{"compound": "La2Au3ZnGa4", "space_group": "P-4m2", "system": "neutral H interstitial, 30-atom cell", "method": "HSE06", "average DOS within approximately ±0.4 eV of the Fermi level [states/eV per atom]": 0.348}
{"compound": "In₂GaP₂As", "space_group": "Pm", "system": "neutral Ga vacancy defect (VGa) (next to 1 As and 3 P), 24-atom host supercell, chemical potentials taken from the elemental phases", "method": "SevenNet-l3i5 (machine-learned potential)", "defect formation enthalpy ΔH_f [eV]": 2.7}
{"compound": "Nb₃Al₂C", "space_group": "P4₁32", "system": "Cr-for-Nb substitution (CrNb), sublattice concentration 1/24", "method": "HSE06", "remark": "doubtful: it includes the strain energy of another functional's geometry", "substitution energy E_sub [eV]": 1.7}
{"compound": "TiTaV2O6", "space_group": "R3", "system": "neutral Ti-on-V antisite (site 2 of 2), 40-atom cell", "method": "r2SCAN", "remark": "doubtful", "mean outward displacement of first-shell atoms from the defect site [Å]": -0.033, "largest host-atom relaxation distance [Å]": 0.051}
{"compound": "YZrHCl", "space_group": "R3m", "system": "(11-20) surface, 5.3 Å film", "method": "PBEsol", "γ_surf [J/m^2]": 0.9}
{"compound": "Hf₂InN", "space_group": "R3m", "system": "(11-20)-oriented surface, slab thickness = 4.8 Å", "method": "r2SCAN+SOC", "WF [eV]": 3.7}
{"compound": "Y₃Pd₃Ag₂", "space_group": "P6₃/mcm", "method": "HSE06", "average DOS within approximately ±0.4 eV of the Fermi level [states/eV per atom]": 0.504}
{"compound": "ZrIr2Ni", "space_group": "P4/mmm", "method": "LDA", "average DOS within approximately ±0.4 eV of the Fermi level [states/eV per atom]": 0.800}
{"compound": "Mg2HfO4", "space_group": "Fd-3m", "method": "LDA", "calculated largest E_g near the Fermi energy [eV]": 4.407, "calculated HOMO-LUMO energy gap ΔE_HL [eV]": 4.407}
{"compound": "In₄NP₃", "space_group": "Amm2", "system": "neutral In vacancy defect (VIn) (next to 4 P), 32-atom host supercell", "method": "TM", "remark": "doubtful: the moment doesn't fit the electron count, so bands are partly filled on this k-mesh", "calculated HOMO-LUMO energy gap ΔE_HL [eV]": 0.000}
{"compound": "BaCuGe3", "space_group": "I4mm", "system": "(100) surface, 6.8 Å film", "method": "HSE12s+SOC", "calculated bandgap [eV]": 0.0}
{"compound": "Ag₈P", "space_group": "I4/mmm", "method": "HSE06", "average DOS within approximately ±0.4 eV of the Fermi level [states/eV per atom]": 0.242}
{"compound": "cubic perovskite SrFeO₃", "system": "Rh-for-Fe substitution (RhFe), 25% Rh-doped", "method": "PBEsol", "length of lattice vector a [Å]": 3.816, "average distance from the impurity site to the 6 nearest atoms [Å]": 1.968, "ΔV_atom/V_atom [%]": 2.312}
{"compound": "AuCoS2", "space_group": "R-3m", "system": "(10-10) surface, 9.6 Å film", "method": "PBEsol", "WF [eV]": 5.3}
{"compound": "Ca4Tl4S4BrCl3", "space_group": "R3m", "method": "rev-vdW-DF2", "ΔE_f [eV per atom]": -1.7}
{"compound": "TiNb₅Co₄Ni₂", "space_group": "Imm2", "method": "r2SCAN", "volumetric mass density [g/cm³]": 8.676, "average nearest-neighbor distance [Å]": 2.499, "length of lattice vector a [Å]": 4.196, "b-axis lattice constant [Å]": 12.01, "cell parameter along the c axis [Å]": 6.577, "average distance d_avg from Co to the 13 nearest atoms [Å]": 2.732}
{"compound": "Sb₂SSe₂", "space_group": "R3m", "method": "PET-OMat-S+D3(BJ) (machine-learned potential)", "elastic stiffness c44 [GPa]": 20.04, "Hill-averaged Poisson ratio": 0.298}
{"compound": "Ti₅Pt₃", "space_group": "Cmmm", "system": "neutral Ti vacancy defect (VTi) (site 1 of 3), 32-atom host supercell", "method": "HSE06", "average DOS within approximately ±0.4 eV of the Fermi level [states/eV per atom]": 0.799}
{"compound": "BaCu₈P₄", "space_group": "P-1", "system": "(100)-oriented surface, slab thickness = 10.1 Å", "method": "HSE06", "average DOS within approximately ±0.2 eV of the Fermi level [states/eV per atom]": 0.286}
{"compound": "Sc₃Ir₂Ga₄", "system": "slab cut parallel to the (001) plane, slab thickness of about 14 Å, surface indexed in the ordered cell", "method": "r2SCAN", "WF [eV]": 4.2}
{"compound": "ZnMoO4", "space_group": "P2/c", "system": "(001) surface, 7.3 Å film", "method": "LDA", "VBM depth below vacuum [eV]": 7.8}
{"compound": "SrCaTi2O6", "space_group": "I-42m", "method": "evGW0@r2SCAN", "calculated bandgap [eV]": 4.1}
{"compound": "CrPd₁₄Ag", "space_group": "P4/mmm", "system": "neutral Pd vacancy defect (VPd) (site 4 of 5), 32-atom host supercell, chemical potentials taken from the elemental phases", "method": "r2SCAN", "remark": "doubtful: it includes the strain energy of another functional's geometry", "defect formation enthalpy ΔH_f [eV]": 1.0}
{"compound": "MgHgS₂", "space_group": "Cm", "system": "(010)-oriented surface, slab thickness = 3.8 Å", "method": "r2SCAN", "E_vac − E_CBM [eV]": 3.7}